Simulation summary

Within r2SCAN+rVV10, a free-standing (111) slab of nonpolar orthorhombic (Pbcn) HfO2 with 5 cation layers (indexed with a = 4.9 Å, b = 5.7 Å, c = 5.2 Å, clean slab biaxially strained by +1.5%) (remark: the same calculation in HSE06 missed its lab check; the k-mesh can miss a band edge) is found to have a bulk-referenced ionization potential (average of the two surfaces) of 7.74 eV.

a freestanding (0001)-oriented film of wurtzite GaN (P63mc, 6 cation layers thick) ((2×2) cell, Cl⁻(ads) on the + face, H⁺(ads) on the − face, 3 of each per 35 Å²) was studied in r2SCAN+rVV10 (remark: not checked against measurements; sensitive to the arrangement of H; the k-mesh can miss a band edge), where its ionization energy I at the face with positive polarization charge equals 7.94 eV, its ionization energy of the negative polar surface equals 4.24 eV, its electron affinity (positive polarization face) equals 5.55 eV, its χ (P⁻ surface) equals 1.85 eV and its calculated bandgap (counting any surface states) equals 2.4 eV.

Within one-shot HSE06 on r2SCAN+rVV10 orbitals and geometries, a free-standing (110) film of 12 cation layers cut from cubic (Fm-3m) ZrO2 (bare, held to its symmetry) (remark: this method missed its lab check; keeps its phase only while its symmetry is held; the k-mesh can miss a band edge) is found to have a bulk-referenced ionization potential (average of the two surfaces) of 6.31 eV.

Within one-shot HSE06 on r2SCAN+rVV10 orbitals and geometries, a freestanding (11-20)-oriented film of wurtzite AlN (P63mc, 10 cation layers thick) (uncapped, biaxial strain: -2%) (remark: not checked against measurements; the k-mesh can miss a band edge) is found to have an energy from the valence band maximum to the vacuum level (average of both surfaces) of 6.63 eV, an electron affinity E_vac − E_C (avg. of both sides) of 2.21 eV and a calculated bandgap (counting any surface states) of 4.4 eV.

an unsupported ultrathin film of rutile-phase TiO2 (P42/mnm) consisting of 3 cation planes parallel to (100) (unpassivated) was studied in HSE06 on r2SCAN+rVV10 geometries (remark: this method missed its lab check; the k-mesh can miss a band edge), where its bulk-referenced ionization potential (average of the two surfaces) equals 8.53 eV.

a free-standing Hf0.5Zr0.5O2 slab (parent phase: polar orthorhombic Pca21, orientation: (011), cation layers: 4) (c as the polar axis, Hf layers alternating with Zr layers, 37 Å² surface cell with 3 H2O added to each side and 1 H⁺ removed from the positive side and placed on the negative side) was studied in r2SCAN+rVV10 (remark: not checked against measurements; sensitive to the arrangement of H; the k-mesh can miss a band edge), where its ionization energy I at the face with positive polarization charge equals 6.75 eV, its ionization energy of the negative polar surface equals 5.91 eV, its electron affinity (positive polarization face) equals 2.26 eV, its χ (P⁻ surface) equals 1.42 eV and its calculated bandgap (counting any surface states) equals 4.5 eV.

a free-standing (100) film of 6 cation layers cut from θ (C2/m) Al2O3 (indexed on a 11.8 × 2.9 × 5.6 Å cell, 2×1 cell, with 2 × (O replaced by 2 F) on each face per 33 Å² cell) was studied in r2SCAN+rVV10 (remark: the same calculation in HSE06 missed its lab check; the k-mesh can miss a band edge), where its bulk-referenced ionization potential (average of the two surfaces) equals 8.90 eV.

Within r2SCAN+rVV10, a free-standing (101) slab of tetragonal (P42/nmc) HfO2 with 6 cation layers (indexed on a 3.6 × 3.6 × 5.2 Å cell, 1×2 cell, bare, doped with 2 Al for Hf and 1 O vacancy per 89 Å² cell, dopants in the second cation layer) (remark: not checked against measurements; the doped film is only metastable; the k-mesh can miss a band edge) is found to have an ionization energy of the surface near the dopants of 6.47 eV, an IP (far surface) of 7.27 eV, a depth of the conduction band minimum below the vacuum level of the face near the dopants of 1.91 eV, an electron affinity of the far surface of 2.71 eV and a calculated bandgap (counting any surface states) of 4.6 eV.

Within HSE06 on r2SCAN+rVV10 geometries, an unsupported (110) thin film of fluorite-structured CeO2 (Fm-3m) with 3 cation layers (unpassivated) (remark: this method missed its lab check; the k-mesh can miss a band edge) is found to have a bulk-referenced ionization potential (average of the two surfaces) of 5.92 eV.

Within one-shot HSE06 on r2SCAN+rVV10 orbitals and geometries, an unsupported slab model of β-Ga2O3(001) built from 6 cation layers of the C2/m crystal (indexed with a = 12.2 Å, b = 3.0 Å, c = 5.8 Å, clean slab biaxially strained by +2%) (remark: this method missed its lab check; the k-mesh can miss a band edge) is found to have a bulk-referenced ionization potential (average of the two surfaces) of 10.12 eV.

a free-standing (01-11) film of 6 cation layers cut from hexagonal (P-3m1) La2O3 (indexed on a 3.9 × 3.9 × 6.1 Å cell, in-plane lattice relaxed, with areas as cut, bare) was studied in one-shot HSE06 on r2SCAN+rVV10 orbitals and geometries (remark: this method missed its lab check; the k-mesh can miss a band edge), where its bulk-referenced ionization potential (average of the two surfaces) equals 6.04 eV.